We ran r2SCAN+rVV10 shifted to the HSE06 gap on C₈H₁₂CuN₆O₈ (P2₁/c) and found that its refractive index extrapolated to infinite wavelength is 1.68, its electronic part of the relative permittivity (εel) is 2.81, its real part of the complex refractive index at 589 nm is 1.70, its optical birefringence (λ → ∞) is 0.185, its birefringence (λ = 589 nm) is 0.196 and its Abbe number (νd) is 41.
When YNi₃Cu₉ (C2/m) is calculated with r²SCAN, the Y 4d projected DOS at the Fermi level (states/eV per Y atom) is 0.51, the Ni 3d projected DOS at the Fermi level (states/eV per Ni atom) is 0.71 and the Cu 3d projected DOS at the Fermi level (states/eV per Cu atom) is 0.12.